First-principles data

Crystal	Space group	Functional	Density [g/cc]	Formation energy with respect to competing phases [meV per atom]
AgFe2V3O12	P-1	r2SCAN+U	3.86	61